[DFT-PBEsol] β-Si3N4(0001) with 6.0 NH2 and 6.0 NH per nm², band of the bend of NH bonded to two Si (mixed with the antisymmetric Si-N stretch of NH bonded to two Si; one mode per cell) at the reacting site after the step N-H* + Hf(OMe)4 → N-Hf(OMe)3* + MeOH, 1.5 nm² cell (remark: not checked against measurements; the product may have lower forms): infrared intensity (per cell, field normal to the surface) = 20 km/mol
[DFT-PBEsol] bare Si(100), with buckled dimers (p(2×2)), band of the antisymmetric N-C stretch of CH3 bonded to N (one mode per cell) at the reacting site after the step SiMe3(NMe2) → SiMe3* + NMe2*, 1.2 nm² cell (remark: not checked against measurements; the product may have lower forms; rough, from few k-points): infrared intensity (per cell, summed over both in-plane directions) = 190 km/mol
[r2SCAN+rVV10] OH-terminated α-cristobalite SiO2(101) with 4.9 single Si-OH groups per nm², band of the antisymmetric deformation of CH3 bonded to N (12 modes per cell) at the reacting site after the step O-H* + Mo(NMe2)4 → O-Mo(NMe2)3* + HNMe2, lateral cell size 1.6 nm² (remark: not checked against measurements; the product may have lower forms): infrared intensity (per cell, field normal to the surface) = 25 km/mol
[DFT-PBEsol] a-InGaZnO4 surface at a coverage of 6.9 OH/nm², band of the Ga-O stretch of OH bonded to Ga (one mode per cell) at the reacting site before the step O-H* + O-SiH2(NHtBu)* → (O)2SiH2* + tBuNH2 (earlier: SiH2(NHtBu)2 binds at O-H and loses NHtBu as tBuNH2), lateral cell size 1.2 nm² (remark: not checked against measurements; one small patch, and a learned potential made the glass; rough, from few k-points): infrared intensity (per cell, summed over both in-plane directions) = 200 km/mol
[DFT-PBEsol] pristine Ir(111), band of the C-H stretch of CH3 bonded to O (the 3rd highest in wavenumber of 3 such; one mode per cell) at the reacting site before the step OMe* + H* → MeOH (earlier: MeOH dissociates at a bond to H), lateral cell size 1.0 nm² (remark: not checked against measurements): infrared intensity (per cell, field normal to the surface) = 9.8 km/mol
[rev-vdW-DF2] hydroxylated α-Al2O3(1-102) slab bearing 4.1 terminal and 4.1 bridged OH per square nanometer of surface, band of the bend of OH bonded to three Al (the 2nd highest in wavenumber of 4 such; one mode per cell) at the reacting site after the step O-H* + HfCl4 → O-HfCl3* + HCl, lateral cell size 1.2 nm² (remark: not checked against measurements; the product may have lower forms): infrared intensity (per cell, field normal to the surface) = 6.3 km/mol
[DFT-PBEsol] pristine Ru(0001), band of the symmetric Ta-Cl stretch of Cl bonded to Ru and Ta (mixed with the Ru-Cl stretch of Cl bonded to Ru and Ta; one mode per cell) at the reacting site after the step TaCl5 → TaCl4* + Cl*, lateral cell size 1.0 nm² (remark: not checked against measurements; the product may have lower forms): infrared intensity (per cell, field normal to the surface) = 0.3 km/mol
[DFT-PBEsol] pristine Mo(110), band of the twist of NH2 bonded to Mo and N (mixed with the rock of NH2 bonded to Mo and N; one mode per cell) at the reacting site after the step N2H4 → NHNH2* + H* (N2H4 dissociates at a bond to H), lateral cell size 1.1 nm² (remark: not checked against measurements; the product may have lower forms): infrared intensity (per cell, field normal to the surface) = 0.1 km/mol
[DFT-PBEsol] amorphous HfO2 with 6.7 OH per nm², band of the Si-O stretch of O bonded to Hf and Si (one mode per cell) at the reacting site after the step O-H* + SiMe3(NMe2) → O-SiMe3* + HNMe2, 1.2 nm² cell (remark: not checked against measurements; one small patch, and a learned potential made the glass; the product may have lower forms): infrared intensity (per cell, field normal to the surface) = 300 km/mol